harmonic transition-state theory on optB88-vdW//rev-vdW-DF2 gives splitting of chemisorbed SiFI into adsorbed SiF and an iodine adatom on Si-terminated Mo₃Si(110) (remark: the same calculation in rev-vdW-DF2 missed its lab check on barriers) a log10 of the rate constant of the forward reaction in s⁻¹ at 200 °C of 10.7, a log10 of the rate constant of the forward reaction in s⁻¹ at 300 °C of 11.1, a log10 of the rate constant of the forward reaction in s⁻¹ at 400 °C of 11.3 and a log10 of the reverse rate constant in s⁻¹ at 300 °C, per site at unit coverages of 10.7.
harmonic transition-state theory on RPBE//rev-vdW-DF2 predicts that the reaction Ir(cod)(Cp)* → Ir(Cp)* + cod* on Ir(111) (cod: 1,5-cyclooctadiene) (remark: DFT didn't follow the whole path; the reactant is unbound in this method, so this means little) has a log10 of the rate constant of the forward reaction in s⁻¹ at 200 °C of -8.7, a log10 of the rate constant of the forward reaction in s⁻¹ at 300 °C of -4.8 and a log10 of the rate constant of the forward reaction in s⁻¹ at 400 °C of -2.0.
harmonic transition-state theory on optB88-vdW//rev-vdW-DF2 gives the reaction MoCp2Cl2* + O* → MoCpCl2* + cyclo[CH(O)CHCHCHCH]* on Mo(110) (remark: the same calculation in rev-vdW-DF2 missed its lab check on barriers; the barrier may be far too high, as the path may not begin at the reactant's lowest pose; only an estimate, as no saddle converged; further bonds break past the saddle) a 200 °C forward rate constant per site at unit coverages, log10(k/s⁻¹) of 2.2, a 300 °C forward rate constant per site at unit coverages, log10(k/s⁻¹) of 4.0, a 400 °C forward rate constant per site at unit coverages, log10(k/s⁻¹) of 5.3 and a log10 of the reverse rate constant in s⁻¹ at 300 °C, per site at unit coverages of -6.2.
harmonic transition-state theory on RPBE//rev-vdW-DF2 predicts that the reaction Ni(dmap)2* + H* → Ni(dmap)* + Hdmap* on Si-terminated NiSi2(111) (Hdmap: 1-dimethylamino-2-propanol, dmap: 1-dimethylamino-2-propoxide) (remark: the path may rise further; only an estimate, as no saddle converged) has a 200 °C forward rate constant per site at unit coverages, log10(k/s⁻¹) of -2.4, a 300 °C forward rate constant per site at unit coverages, log10(k/s⁻¹) of 0.2, a 400 °C forward rate constant per site at unit coverages, log10(k/s⁻¹) of 2.0 and a log10 of the reverse rate constant in s⁻¹ at 300 °C, per site at unit coverages of -19.3.
harmonic transition-state theory on r²SCAN+rVV10//rev-vdW-DF2 predicts that the reaction NH₃* + O* → NH₂* + OH* on the Rh(111) surface (remark: the same calculation in rev-vdW-DF2 missed its lab check on barriers; a lower minimum lies just before the saddle; the slab's lower magnetic state isn't used) has a 200 °C forward rate constant per site at unit coverages, log10(k/s⁻¹) of 2.1, a 300 °C forward rate constant per site at unit coverages, log10(k/s⁻¹) of 3.9 and a 400 °C forward rate constant per site at unit coverages, log10(k/s⁻¹) of 5.2.
harmonic transition-state theory on r²SCAN+rVV10//rev-vdW-DF2 gives the reaction N₂* → 2 N* on Si-terminated CoSi₂(111) (remark: the same calculation in rev-vdW-DF2 missed its lab check on barriers; the surface itself rearranges; a much lower path may exist) a log10 of the rate constant of the forward reaction in s⁻¹ at 200 °C of -13.2, a log10 of the rate constant of the forward reaction in s⁻¹ at 300 °C of -9.4, a log10 of the rate constant of the forward reaction in s⁻¹ at 400 °C of -6.7, a log10 of the reverse rate constant in s⁻¹ at 300 °C, per site at unit coverages of 0.1 and a log10 of the reactive uptake coefficient per gas-surface collision at T = 300 °C of -21.7.
harmonic transition-state theory on RPBE//rev-vdW-DF2 predicts that the reaction chain-C6* → 2 CCC* on Al/Rh-terminated RhAl(110) (chain-C6: a chain of bare carbon atoms) (remark: a much lower path may exist) has a log10 of the rate constant of the forward reaction in s⁻¹ at 200 °C of -13.2, a log10 of the rate constant of the forward reaction in s⁻¹ at 300 °C of -8.9, a log10 of the rate constant of the forward reaction in s⁻¹ at 400 °C of -5.8 and a log10 of the reverse rate constant in s⁻¹ at 300 °C, per site at unit coverages of 8.7.
harmonic transition-state theory on optB88-vdW//rev-vdW-DF2 gives splitting of chemisorbed SiFI₂ into adsorbed SiI₂ and a fluorine adatom on Si-terminated NbSi₂(101̄2) (remark: the same calculation in rev-vdW-DF2 missed its lab check on barriers) a log10 of the rate constant of the forward reaction in s⁻¹ at 200 °C of 6.4, a log10 of the rate constant of the forward reaction in s⁻¹ at 300 °C of 7.5 and a log10 of the rate constant of the forward reaction in s⁻¹ at 400 °C of 8.3.
harmonic transition-state theory on optB88-vdW//rev-vdW-DF2 predicts that the elementary step Co(CO)₂(NO)* → Co(CO)(NO)* + CO* on CoSi(100) with mixed Co/Si termination (remark: the same calculation in rev-vdW-DF2 missed its lab check on barriers) has a log10 of the rate constant of the forward reaction in s⁻¹ at 200 °C of 11.8, a log10 of the rate constant of the forward reaction in s⁻¹ at 300 °C of 12.0, a log10 of the rate constant of the forward reaction in s⁻¹ at 400 °C of 12.1 and a log10 of the reverse rate constant in s⁻¹ at 300 °C, per site at unit coverages of 7.4.
harmonic transition-state theory on rev-vdW-DF2 gives the reaction Ni(tmeda)Cl2* → Ni(CH3N(CH2)CH2CH2N(CH3)CH3)Cl2* + H* on Ni/Si-terminated NiSi(111) (tmeda: tetramethylethylenediamine) (remark: this method missed its lab check on barriers; it probably has a faster way to split) a log10 of the rate constant of the forward reaction in s⁻¹ at 200 °C of -3.7, a log10 of the rate constant of the forward reaction in s⁻¹ at 300 °C of -1.0, a log10 of the rate constant of the forward reaction in s⁻¹ at 400 °C of 1.0, a log10 of the reverse rate constant in s⁻¹ at 300 °C, per site at unit coverages of -15.8 and a log10 of the reactive uptake coefficient per gas-surface collision at T = 300 °C of 0.0.
harmonic transition-state theory on optB88-vdW//rev-vdW-DF2 gives the decomposition of adsorbed Ru(CH₃CH(CH₂)CH₃)Cl₃ into adsorbed RuCl₃ and adsorbed CH₃CH(CH₂)CH₃ on the Al-terminated (100) surface of RuAl (remark: the same calculation in rev-vdW-DF2 missed its lab check on barriers) a log10 of the rate constant of the forward reaction in s⁻¹ at 200 °C of 1.6, a log10 of the rate constant of the forward reaction in s⁻¹ at 300 °C of 3.6 and a log10 of the rate constant of the forward reaction in s⁻¹ at 400 °C of 5.0.
harmonic transition-state theory on rev-vdW-DF2 predicts that the reaction CCO* → C2* + O* on Ru(10-11) (remark: this method missed its lab check on barriers) has a log10 of the rate constant of the forward reaction in s⁻¹ at 200 °C of -3.1, a log10 of the rate constant of the forward reaction in s⁻¹ at 300 °C of -0.5, a log10 of the rate constant of the forward reaction in s⁻¹ at 400 °C of 1.4 and a log10 of the reverse rate constant in s⁻¹ at 300 °C, per site at unit coverages of -1.5.